Calculated properties

Crystal  Space group  System  Functional  Remark  E_form [eV]
ordered Hf0.4Zr0.6N  I4/mmm  V_Hf^{×} center, pure-element reservoirs, 50-atom supercell  PET-OMAD-S (machine-learned potential)  -  2.48
TaHf3S4Se4  Cm  Se_S^{×} center (site 2 of 4), pure-element reservoirs, 24-atom supercell  PET-OMat-S (machine-learned potential)  doubtful: it includes the strain energy of another functional's geometry  0.47
yttrium hafnium nitride Y5HfN6  C2/m  V_Y^{×} center (site 1 of 3), pure-element reservoirs, 36-atom supercell  MACE-MPA-0 (machine-learned potential)  -  4.60
ReSSe  I-4m2  neutral Re vacancy, 24-atom cell, from the pure elements  DFT (r2SCAN)  -  3.21
TiAgAl3  R3m  neutral Al vacancy (next to 3 Ag and 9 Al), 35-atom cell, from the pure elements  PET-MAD-S 1.6 (machine-learned potential)  -  0.77
Ag9In4  P-43m  neutral Ag vacancy (site 5 of 6), 52-atom cell, Ag-rich  hybrid DFT (HSE06)  doubtful: it includes the strain energy of another functional's geometry  0.55
Zn5MgS4Se2  Cm  Cu_i^{×} center, pure-element reservoirs, 24-atom supercell  DFT (r2SCAN)  -  3.04
tantalum niobium tungsten carbide TaNb3W2C3  P3m1  Ta_W^{×} center (site 1 of 2), pure-element reservoirs, 36-atom supercell  DFT (r2SCAN)  -  -0.94
potassium copper arsenide K3Cu3As2  R-3m  V_K^{×} center (18-fold site), pure-element reservoirs, 32-atom supercell  PET-OMat-S (machine-learned potential)  -  0.95
Ru-Ir compound RuIr7  Fm-3m  V_Ru^{×} center, 32-atom host supercell, Ir-rich regime  DFT (PBEsol)  -  1.56
Pb6SSe3Te2  C2/m  Pb_i^{×} center, pure-element reservoirs, 36-atom supercell  optB86b-vdW  doubtful: it includes the strain energy of another functional's geometry  2.26
Ti5Ge2Si  Fmmm  V_Ge^{×} center, pure-element reservoirs, 32-atom supercell  DFT (r2SCAN)  -  2.89